First-principles data

Formula & Symmetry & System & Method & Remark & Result \\
\hline
Mo & Im-3m & - & GGA-PBEsol & - & density of electronic states g(E) within roughly 0.2 eV on either side of the Fermi level 0.629 states/eV per atom; avg. Fermi velocity v_F 7.772 10⁵ m/s \\
rock-salt TiN & Fm-3m & (110) surface, 10.4 Å film & PW91 & - & density of electronic states g(E) within roughly 0.2 eV on either side of the Fermi level 0.450 states/eV per atom \\
LiAl3 & - & (100) film, about 10 Å thick, with Pb for the outermost Al & DFT-LDA & - & density of electronic states g(E) within roughly 0.2 eV on either side of the Fermi level 0.396 states/eV per atom \\
(0 1 0)-oriented ordered Zr0.5Ti0.5Si surface & P2_1/m, no. 11 & film thickness 7.4 Å & GGA-PBEsol & - & density of electronic states g(E) within roughly 0.2 eV on either side of the Fermi level 0.609 states/eV per atom \\
Ti2CrN3 & Immm, no. 71 & - & GGA-PBEsol & - & density of electronic states g(E) within roughly 0.2 eV on either side of the Fermi level 0.375 states/eV per atom; spin polarization near E_F -17.91 %; maximum local spin moment 2.142 Bohr magnetons \\
MoSi3C4 & P3m1 & - & revPBE & - & density of electronic states g(E) within roughly 0.2 eV on either side of the Fermi level 0.249 states/eV per atom \\
HfN & P6_3/mmc, no. 194 & - & WC & - & density of electronic states g(E) within roughly 0.2 eV on either side of the Fermi level 0.254 states/eV per atom \\
NbCu & P63/mmc & - & GGA-PBE & doubtful & density of electronic states g(E) within roughly 0.2 eV on either side of the Fermi level 0.610 states/eV per atom; avg. Fermi velocity v_F 2.855 10⁵ m/s \\